At the LDA level, Hf3ZrN2 (Imma) shows an electronic density of states near the Fermi level (within about 0.4 eV) of 0.455 states/eV per atom.

At the rVV10 level, orthorhombic CoTiSi (Pnma, #62) (remark: doubtful: the average over energy may be far from the value at the Fermi level itself, and can even change the other way) shows an electronic density of states near the Fermi level (within about 0.4 eV) of 0.805 states/eV per atom.

According to SCAN, hexagonal NbMg$_{14}$Na (P-6m2, #187) has an electronic density of states near the Fermi level (within about 0.4 eV) of 0.521 states/eV per atom.

According to LDA, monoclinic CrMo$_{5}$N$_{6}$ (C2/m, #12) (-1% biaxial strain in the (001) plane) has an electronic density of states near the Fermi level (within about 0.4 eV) of 0.549 states/eV per atom.

At the GGA-PBE level, Chevrel-phase AgMo$_{6}$S$_{8}$ (+1.5% uniaxial strain along [1-100], other dimensions held) (remark: doubtful) shows an electronic density of states near the Fermi level (within about 0.4 eV) of 0.554 states/eV per atom.

According to PBE+D3, trigonal BiInTe (P3m1, #156) has an electronic density of states near the Fermi level (within about 0.4 eV) of 0.527 states/eV per atom.

According to r²SCAN, RuCo3Si8 (R-3m) (+2.4% uniaxial strain along [1-100]) has an electronic density of states near the Fermi level (within about 0.4 eV) of 0.349 states/eV per atom.

At the revPBE level, Ta2Nb2TiWN6 (P-6) shows an electronic density of states near the Fermi level (within about 0.4 eV) of 0.141 states/eV per atom.

At the GGA-PBE level, Hf2Zr5N7 (C2/m) (+1.2% biaxial strain in the (010) plane) shows an electronic density of states near the Fermi level (within about 0.4 eV) of 0.325 states/eV per atom, a strain-induced change in total energy of 5.201 meV atom⁻¹ and a mean in-plane stress (negative in compression) of 5.550 GPa.

According to GGA-PBEsol, Co4NiGe10 (I4/mmm) (on the lattice of Co4NiSi10) has an electronic density of states near the Fermi level (within about 0.4 eV) of 0.298 states/eV per atom.

At the GGA-PBEsol level, orthorhombic Co$_{12}$W$_{2}$TaTi (Amm2, #38) (-0.75% biaxial strain in the (001) plane) shows an electronic density of states near the Fermi level (within about 0.4 eV) of 0.958 states/eV per atom, a strain-induced change in total energy of 2.401 meV atom⁻¹ and a mean in-plane stress (negative in compression) of -4.489 GPa.

At the SCAN level, CaCeCuO4 (Aem2) shows an electronic density of states near the Fermi level (within about 0.4 eV) of 0.339 states/eV per atom.

At the r²SCAN level, hexagonal NbTa$_{2}$N$_{3}$ (P-6m2, #187) shows an electronic density of states near the Fermi level (within about 0.4 eV) of 0.251 states/eV per atom.

According to GGA-PBEsol, trigonal Si$_{2}$CGe (P3m1, #156) has an electronic density of states near the Fermi level (within about 0.4 eV) of 0.185 states/eV per atom.

At the GGA-PBEsol level, trigonal Sn$_{2}$PdAu (P-31m, #162) (remark: doubtful) shows an electronic density of states near the Fermi level (within about 0.4 eV) of 0.361 states/eV per atom.

At the GGA-PBE level, CaFe2S4 (I41/amd) shows an electronic density of states near the Fermi level (within about 0.4 eV) of 0.658 states/eV per atom and a maximum site-projected spin moment of 1.256 μB.